DFT results

Formula  Space group  System  Method  Remark  Result  experiment
Zr2GaC MAX phase  -  -  SevenNet-0 (machine-learned potential)  -  elastic constant C44 44.48 GPa; Poisson's ratio (Hill average) 0.344; longitudinal speed of sound in a polycrystal 5.291 km/s; transverse speed of sound in a polycrystal 2.583 km/s; elastic Debye temperature 333.4 K  -
KF3  R-3m  -  r²SCAN  -  formation energy -1.59 eV/atom  -
NaSr2O6I  R-3  -  PBEsol  doubtful: the cell is unstable against strain in DFT  elastic constant C11 122.3 GPa; elastic constant C12 66.53 GPa; elastic constant C13 46.69 GPa; elastic constant C33 146.0 GPa; elastic constant C44 1.88 GPa  -
Hf2PtPd  P4/mmm  -  r²SCAN  -  resistivity times mean free path, ρλ (in the basal plane) 7.640 10⁻¹⁶ Ω m²; resistivity times mean free path, ρλ (along c) 7.281 10⁻¹⁶ Ω m²  -
LaLuY2O6  Pm  uniaxially strained by +1% along [100]  PET-OMAD-S (machine-learned potential)  doubtful: it relaxed to a cell whose proportions differ from the given one's by over 8%  energy relative to the unstrained cell 0.316 meV/atom; uniaxial stress, positive in tension 0.792 GPa  -
Ti2WPt  Fm-3m  -  EAM (force field)  -  lowest optical phonon at the zone centre (negative if imaginary) 134.6 cm⁻¹  -
AlB2P2As  I-4m2  -  r²SCAN  -  calculated band gap 0.90 eV  -
K3RbTl4S4  P3m1  -  PBEsol  -  mean electron effective mass 0.29 m_e  -
V2Zn5In  C222  -  r²SCAN  -  volume 15.6 Å³/atom  -
Fe2CrCSn  P4/mmm  uniaxially strained by -3% along [001]  HSE06  -  density of states within about 0.2 eV of the Fermi level 0.350 states/eV per atom; spin polarisation near the Fermi level -20.66 %; largest spin moment on one atom 3.092 μB  -
1T-GeTe2  P-3m1  -  HSE06  -  calculated band gap 0.00 eV  GeTe2 (cubic): optical gap = 0.7 eV (film, annealed at 200 °C, crystallised, some Te-Te bonds, Tauc plot)
wurtzite beryllium telluride  -  under an applied pressure of 2 GPa  LDA  -  calculated band gap 2.16 eV  BeTe (zinc blende, F-43m) at ambient pressure: band gap = 2.8 eV (300 K, indirect, optical reflection)
CNH6F  R3m  under biaxial strain of +1.5% in the (0001) plane  DD-r²SCANH  -  calculated band gap 11.35 eV  -
LiNbO3-type ZnSnO3  R3c  +0.75% uniaxial strain along [0001]  r²SCAN  -  lowest optical phonon at the zone centre (negative if imaginary) 107.9 cm⁻¹; mean electronic relative permittivity 4.331; long-wavelength refractive index (mean over directions) 2.081  -
BiAs3S2Te4  R3m  -  r²SCAN+D3(BJ)  -  density 6.329 g/cm³; mean distance to the nearest neighbour 2.786 Å; lattice constant a 4.007 Å; lattice constant c 57.06 Å; mean distance from the As site to its first shell of neighbours 2.850 Å  -
BaNi3Ag2  P6/mmm  with the lattice vectors of BaPt3Ag2  SCAN  -  calculated band gap 0.00 eV  -
HfMoSe4  C2/m  -  OFR2  -  density of states within about 0.2 eV of the Fermi level 0.758 states/eV per atom; largest spin moment on one atom 0.000 μB  -
Zr2FeIn  P4/mmm  -  optB86b-vdW  -  net magnetic moment 0.16 μB/atom  -
CdSc4Zr  P4/mmm  -  r²SCAN  -  lattice constant a 3.238 Å; lattice constant c 13.49 Å; density 4.503 g/cm³; mean distance to the nearest neighbour 3.146 Å; mean distance from Cd to its 12 nearest neighbours 3.138 Å  -
Cu2PS4  I-42m  -1.2% biaxial strain in the (001) plane  MGGAC  -  density of states within about 0.2 eV of the Fermi level 0.988 states/eV per atom  -
Sc2TeSeH2  P-6m2  -  LDA  -  mean electron effective mass 0.16 m_e  -
Ni2Ru3  R-3m  -  LDA  doubtful: it includes the strain energy of another functional's geometry  formation energy 0.18 eV/atom  -
Mg3Pt2In  P4/mmm  -  HSE06  without LO-TO splitting  highest zone-center phonon frequency 310 cm-1  -
Ti2Ru4AgAl3  P4mm  -  PET-OMat-S (machine-learned potential)  -  lowest optical phonon at the zone centre (negative if imaginary) 64.07 cm⁻¹  -